{"compound": "Nb2TaN3", "space_group": "P-6m2", "system": "temperature: 300, doping: 20", "method": "scattering in proportion to the density of states in r2SCAN with spin-orbit coupling", "S (n-type, 10²⁰ cm⁻³, 300 K, τ ∝ 1/DOS) [uV/K]": -31, "thermoelectric power for 10²⁰ holes/cm³ at 300 K in the DOS scattering model [uV/K]": -24}